Compound	System	Theory	Remark	Core-level Hf 4f7/2 binding energy (from the vacuum level of the adsorbate-free surface, calibrated to one measured line) [eV]
HfO2(001) (monoclinic, fluorinated, bridging F: 7.6 nm⁻²)	surface Hf atom (bonded to 3 O and 2 F, and to F of the adsorbate; 1.2 Å below the adsorbate-free surface's top heavy atom) beside reacted NF3 (split into NO (with O from the slab, with no bond to the surface) and 3 × F (on Hf)), coverage = 0.95/nm2	HSE06 ΔSCF on r²SCAN+rVV10 geometries	its lab check passed, but had no case like this; one of several forms of this termination; the surface is metastable, as it has a lower form; its calibration, in a metal, may not carry over; other products may be lower; less sure for a transition metal in a compound	23.66